First-principles data

According to DFT-PBE, F3N3Y4 [P2/m] has a lattice parameter along the a axis of 6.356 Å, a unit cell dimension b of 3.689 Å, a lattice constant c of 6.600 Å, a mass density of 4.878 g/cm^3, an average distance from each atom to its closest neighbor of 2.258 Å and a cell angle beta (conventional cell) of 90.77 degrees. At the DFT (LDA) level, C2TaW [R-3m] shows a lattice parameter along the a axis of 3.097 Å, a lattice constant c of 15.14 Å, a mass density of 15.41 g/cm^3, an average distance from each atom to its closest neighbor of 2.182 Å, a smallest first-neighbour distance of tungsten of 2.177 Å and a maximum first-shell W–neighbour separation r_max of 2.177 Å. At the DFT-PBEsol level, PdRuSi [P-62m] (+2% (0001) biaxial strain) shows a lattice parameter along the a axis of 6.358 Å, a lattice constant c of 3.559 Å, a mass density of 9.418 g/cm^3, an average distance from each atom to its closest neighbor of 2.437 Å, a smallest first-neighbour distance of ruthenium of 2.387 Å and a maximum first-shell Ru–neighbour separation r_max of 2.428 Å. According to rev-vdW-DF2, MoO6W [P2_1/m] (+1.5% (001) biaxial strain) has a lattice parameter along the a axis of 3.898 Å, a unit cell dimension b of 3.794 Å, a lattice constant c of 13.89 Å, a mass density of 6.074 g/cm^3, an average distance from each atom to its closest neighbor of 1.791 Å and a smallest first-neighbour distance of oxygen of 1.685 Å.